Simulation summary

* Sr2CuPdO4 [P4/mmm]: r²SCAN shear elastic modulus 70.9 GPa, Young modulus 179 GPa, Poisson ratio 0.26, mass density 6.24 g/cm3, B 115 GPa, elastic anisotropy (universal index) 0.84
* Sr5In2Bi [I4/mcm, #140]: r²SCAN V/N 38.7 Å3/atom
* CoInTiTe3 [P21/m]: r2SCAN+rVV10 nearest-neighbour bond length d(Co–Te) 2.57 Å, nearest-neighbour bond length d(Ti–Te) 2.69 Å, nearest-neighbour bond length d(In–Te) 3.16 Å
* ZnNiVO4 [C2221, #20]: r2SCAN+U nearest-neighbour bond length d(V–O) 1.84 Å, nearest-neighbour bond length d(Zn–O) 1.94 Å, nearest-neighbour bond length d(Ni–O) 2.04 Å
* Ba3ZnSb2O9 [P-3m1, #164]: r²SCAN antimony 5p occupation number per atom 1.1, Sb 5p-band center vs. VBM (occupied states) -4.54 eV, oxygen 2p occupation number per atom 5.2, O 2p-band center vs. VBM (occupied states) -1.89 eV
* C14H9ClN4O5S [P-1, #2]: r2SCAN+rVV10 sulfur electric field gradient (V_zz) 19.8 ×10²¹ V/m², S quadrupolar asymmetry parameter η_Q 0.94, absolute value of eQV_zz/h at the sulfur nucleus 33.3 MHz, highest nuclear quadrupole resonance frequency of sulfur 18.9 MHz, chlorine electric field gradient (V_zz) 37.6 ×10²¹ V/m², Cl quadrupolar asymmetry parameter η_Q 0.19
* Ca3FeAlSi3O12 [Ia-3, #206]: r2SCAN+U B/G 1.67, speed of longitudinal sound waves 8.87 km s⁻¹, transverse speed of sound 5.12 km s⁻¹, average speed of sound 5.68 km s⁻¹, Debye temperature 768 K, minimum lattice thermal conductivity κ_min 2.2 W/(m·K)
* Y6NiS4 [Cmcm, #63]: r²SCAN nickel electric field gradient (V_zz) 5.06 ×10²¹ V/m², Ni quadrupolar asymmetry parameter η_Q 0.88, absolute value of eQV_zz/h at the nickel nucleus 19.8 MHz, highest nuclear quadrupole resonance frequency of nickel 11.1 MHz